Calculated properties

When the reaction O-AlMe(OiPr)* + N2H4 → O-Al(OiPr)(NHNH2)* + CH4 (co-reactant's ligand exchange; following O-H* + AlMe2(OiPr) → O-AlMe(OiPr)* + CH4; the grafted Al is bonded to one O and one OH of the surface) on α-cristobalite SiO2(101) with 4.9 single silanols per nm² (1.63 nm² cell) is calculated with HSE06-D3(BJ)//r²SCAN+rVV10, the lowest unoccupied level of the slab (after the step, with any gaseous product gone, relative to vacuum) is -1.12 eV.
We ran HSE06 on the Nb<sub>Hf</sub>-La<sub>Hf</sub> complex in monoclinic HfO<sub>2</sub> (charge +1, spin 1/2, about C1 symmetry, nucleus: La with 7 O at 2.30 to 2.42 Å, part of the defect, 4.38 Å from the atom with the most spin) and found that its net spin on the atom (in its Voronoi cell) is 0.023 electrons, its net s spin on the atom (in its PAW sphere) is 0.003 electrons, its net p spin on the atom (in its PAW sphere) is 0.015 electrons, its net d spin on the atom (in its PAW sphere) is 0.003 electrons and its net f spin on the atom (in its PAW sphere) is 0.003 electrons.